First-principles data

r²SCAN+rVV10 run on BaSe₃ (P4̄2₁m, no. 113) finished: G-modulus = 23 GPa, elastic modulus = 58 GPa
DFT-r2SCAN run on langasite-type Ga₅HfLa₃O₁₄ finished: crystallographic density D_x = 6.30 g/cc, ΔE vs. competing phases = 2 meV/atom, atomisation energy per atom = 6.02 eV/atom
r²SCAN for the defects, against the other code's G0W0 band edges run on betaII-Li₃O₄V finished: p-type pinning level above the G0W0 valence band edge = 1.98 eV, E_CBM(G0W0) − E_F at the n-type doping limit = 0.08 eV
DFT-r2SCAN run on BiPd₆Tm(112) surface (P4/mmm, no. 123) finished: E_surf = 1.28 J m-2